DFT results

* Ga$_{3}$AsP$_{2}$ (I$\bar{4}$m2): hybrid DFT (HSE06) calculated least direct gap 2.18 eV
* BaCu2O2 (C2/m): r2SCAN, averaged at 300 K mean hole mass 0.61 mₑ
* NaSi2BO6 (I41/a): DFT (r2SCAN) volume 11.7 Å³ per atom
* LiPd2H (I4/mmm): DFT (PBEsol) logarithmic mean energy of the phonons that couple 21.5 meV, product of λ and the phonons' mean square energy 553 meV²